Calculated properties

## Rb$_2$SiH$_5$F(100) (I4mm), 5.7 Å thick film
HSE results
EA: 1.30 eV

## Rb$_2$PdF$_3$Cl(110) (Amm2), 8.9 Å thick film
vdW-DF3-opt1 results
EA: 3.43 eV

## RbNaZnS$_2$(001) (C2/c), 10.6 Å thick film
r²SCAN results
EA: 1.90 eV

## Zr2TiSe6, sheet
DFT-LDA results
EA: 5.51 eV